Computed values

According to r²SCAN, orthorhombic PdO₂ (Pnnm) has a Pugh ratio (K/G) of 2.24, a longitudinal speed of sound of 6.73 km/s, a speed of sound (transverse waves) of 3.56 km/s, a vm of 3.98 km/s, a θD of 542 K and a κ_min of 1.6 W/m-K.

At the r²SCAN level, orthorhombic SnGaInCa (Pmmm) shows an unscreened plasma energy of the conduction electrons of 7.29 eV, a smallest eigenvalue of the unscreened plasma frequency tensor of 6.42 eV, a lowest plasmon frequency of 12.72 eV, a −Re(ε)/Im(ε) at a wavelength of 633 nm of 1.2, a solar absorptance at zero transmittance of 19 % and a luminous transmittance of a 10 nm thick film of 20 %.